Computed values

compound; case; theory; remark; result
M-phase (P21/c) Hf0.5Zr0.5O2 (011) film with 12 layers of metal ions and vacuum on both sides; Hf/Zr/Hf/Zr plane sequence, bare faces; r2SCAN+rVV10; not checked against measurements; "mean cation–anion bond length in cation layer 1 (numbered from the surface, average of the two faces) 2.069 Å; mean cation–anion bond length in cation layer 2 (numbered from the surface, average of the two faces) 2.128 Å; mean cation–anion bond length in cation layer 3 (numbered from the surface, average of the two faces) 2.132 Å; mean cation–anion bond length in cation layer 4 (numbered from the surface, average of the two faces) 2.136 Å; mean cation–anion bond length in cation layer 5 (numbered from the surface, average of the two faces) 2.134 Å; mean cation–anion bond length in cation layer 6 (numbered from the surface, average of the two faces) 2.134 Å"
a free-standing (010) film of 2 cation layers cut from polar orthorhombic (Pca21) ZrO2; polar axis c, bare; r2SCAN+rVV10; "not checked against measurements; the film left that phase as it relaxed, and what it became depends on the search"; mean cation–anion bond length in cation layer 1 (numbered from the surface, average of the two faces) 2.039 Å
M-phase (P21/c) HfO2 (001) film with 6 layers of metal ions and vacuum on both sides; lateral cell dimensions optimized, as-cut areas used, no adsorbates; r2SCAN+rVV10; not checked against measurements; "mean cation–anion bond length in cation layer 1 (numbered from the surface, average of the two faces) 2.045 Å; mean cation–anion bond length in cation layer 2 (numbered from the surface, average of the two faces) 2.103 Å; mean cation–anion bond length in cation layer 3 (numbered from the surface, average of the two faces) 2.107 Å"